First-principles data

CaPbTi2O6 [P4mm] by DFT (PBEsol) → ΔHf -2.79 eV per atom
Na2HgTe [Fm-3m] by HSE06 hybrid DFT → ΔHf -0.72 eV per atom